Computed values

| crystal | space group | system | method | remark | result |
|---|---|---|---|---|---|
| cubic lanthanum indium nitride (La6In2N) | Fm-3m | - | DFT (PBEsol) | - | electronic density of states near the Fermi level (within about 0.4 eV) 1.048 states/eV per atom |
| tetragonal Au-Cu-In compound Au9CuIn2 | P4/mmm | Co_Au defect (site 4 of 4), 1 in every 18 substituted | DFT (PBEsol) | - | electronic density of states near the Fermi level (within about 0.4 eV) 0.415 states/eV per atom; near-E_F spin polarization -19.91 %; max. atomic spin moment m_s 1.381 Bohr magnetons |
| tetragonal Ru-Ni-Al compound Ru5NiAl6 | P4/mmm | Au_Ru defect (site 2 of 3), 1 in every 20 substituted | mBEEF | - | electronic density of states near the Fermi level (within about 0.4 eV) 0.549 states/eV per atom |
| trigonal Ni-In compound Ni2In3 | P-3m1 | Y_In defect (6-fold site), doped with 11.1% yttrium | DFT (r2SCAN) | - | electronic density of states near the Fermi level (within about 0.4 eV) 0.352 states/eV per atom |
| tetragonal strontium zirconium aluminum oxide (Sr2ZrAlO6) | I4/mmm | S_O defect, 1 in every 18 substituted | HSEsol | doubtful: the cell isn't fully relaxed | electronic density of states near the Fermi level (within about 0.4 eV) 0.332 states/eV per atom |
| orthorhombic copper bismuth telluride (Cu3BiTe4) | Fmm2 | - | BLYP | - | electronic density of states near the Fermi level (within about 0.4 eV) 0.537 states/eV per atom |
| tetragonal Ta-Ru-Pd compound TaRuPd2 | P4/mmm | Zr_Ta defect, 1 in every 8 substituted | vdW-DF3-opt1 | - | electronic density of states near the Fermi level (within about 0.4 eV) 0.701 states/eV per atom |
| Fe4Co3Pd | I41/amd | - | DFT (r2SCAN) | - | electronic density of states near the Fermi level (within about 0.4 eV) 0.695 states/eV per atom; near-E_F spin polarization -63.24 %; Hill-averaged shear modulus G_H 75.27 GPa; Hill-averaged Young's modulus 199.2 GPa; elastic modulus C11 233.3 GPa; elastic modulus C12 171.8 GPa |